Task: estimate the r²SCAN+rVV10 result for CsCe(BO3)(CO3) (space group P2/c, #13).
Answer: modulus of rigidity 24 GPa and Young's modulus E 63.9 GPa

Q: What does DFT-r2SCAN give for YMnScAlO6 (space group P31m, #157)?
A: The modulus of rigidity is 89 GPa and the Young's modulus E is 230 GPa.

Q: What does DFT-PBEsol give for Ni3Pd4Zn (space group P4/mmm, #123)?
A: The modulus of rigidity is 65 GPa and the Young's modulus E is 175 GPa.

Q: What does r²SCAN+U give for CaCr2O4 (space group Pmmn, #59)?
A: The modulus of rigidity is 71 GPa and the Young's modulus E is 182 GPa.

Task: estimate the DFT-PBEsol result for Nb33B6N14 (space group P321, #150).
Answer: modulus of rigidity 136.9 GPa and Young's modulus E 351 GPa

Task: estimate the DFT-r2SCAN result for Ta3W (space group Pm-3n, #223).
Answer: modulus of rigidity 33 GPa and Young's modulus E 95 GPa

Q: What does DFT-r2SCAN give for FeCo2RhPd2 (space group Amm2, #38)?
A: The modulus of rigidity is 81 GPa and the Young's modulus E is 212 GPa.

Q: What does r²SCAN+U give for PrCuO3 (space group R-3c, #167)?
A: The modulus of rigidity is 87 GPa and the Young's modulus E is 224 GPa.

Task: estimate the DFT-r2SCAN result for BaMn2N2 (space group Immm, #71).
Answer: modulus of rigidity 50 GPa and Young's modulus E 126 GPa

Task: estimate the r²SCAN+rVV10 result for MnGaAlTe4 (space group Pmn21, #31).
Answer: modulus of rigidity 15 GPa and Young's modulus E 40 GPa

Q: What does DFT-r2SCAN give for FeIn2Te4 (space group Pmn21, #31)?
A: The modulus of rigidity is 13 GPa and the Young's modulus E is 33 GPa.

Q: What does r²SCAN+rVV10 give for TlFeO2 (space group P21)?
A: The modulus of rigidity is 18 GPa and the Young's modulus E is 46 GPa.

Q: What does r²SCAN+U give for Mn6Fe2W3O18 (space group P1)?
A: The modulus of rigidity is 55 GPa and the Young's modulus E is 145 GPa.

Task: estimate the DFT-r2SCAN result for HfWO4 (space group P21/c).
Answer: modulus of rigidity 106 GPa and Young's modulus E 275 GPa

Q: What does r²SCAN+U give for FeVO3 (space group P-1)?
A: The modulus of rigidity is 58 GPa and the Young's modulus E is 154 GPa.

Task: estimate the r²SCAN+rVV10 result for Ga2Se2S (space group Cc).
Answer: modulus of rigidity 25 GPa and Young's modulus E 62 GPa

Task: estimate the r²SCAN+rVV10 result for Ag2Mn4GeTe3 (space group P-4m2, #115).
Answer: modulus of rigidity 10 GPa and Young's modulus E 27 GPa

Q: What does DFT-r2SCAN give for Fe7AlN2 (space group Fm-3m, #225)?
A: The modulus of rigidity is 63 GPa and the Young's modulus E is 171 GPa.

Q: What does DFT-r2SCAN give for Zr2TiO6 (space group P-62m, #189)?
A: The modulus of rigidity is 124 GPa and the Young's modulus E is 326 GPa.

Task: estimate the DFT-r2SCAN result for Y2Fe3Ru (space group R-3m, #166).
Answer: modulus of rigidity 43 GPa and Young's modulus E 113 GPa

Task: estimate the r²SCAN+rVV10 result for NiZnAs (space group F-43m, #216).
Answer: modulus of rigidity 30.2 GPa and Young's modulus E 83.6 GPa

Q: What does r²SCAN+U give for V2SF4 (space group P4/nmm)?
A: The modulus of rigidity is 16 GPa and the Young's modulus E is 41 GPa.

Task: estimate the r²SCAN+U result for Ti2IrO6 (space group P21/c).
Answer: modulus of rigidity 99 GPa and Young's modulus E 263 GPa

Q: What does DFT-r2SCAN give for Hf2GaSb3 (space group P-4m2)?
A: The modulus of rigidity is 66 GPa and the Young's modulus E is 163 GPa.